## ilmenite CoMnO3
PBE results
magnetization M: 0.00 μB/atom
measured: saturation moment per atom = 0.144 μB (ilmenite, extrapolated to 0 K and infinite field)